Calculated properties

At the HSE06 level, the O interstitial complexed with substitutional S in diamond cubic Si [Fd-3m] (charge +1, spin 1/2, about C1 symmetry, nucleus: Si with 4 Si at 2.35 to 2.36 Å, 5.78 Å from the atom with the most spin) (remark: the isotropic part lacks core polarization) shows a Si-29 contact hyperfine constant of -27.6 MHz and an anisotropic ²⁹Si hyperfine constant b (A∥ = a + 2b) of -1.88 MHz.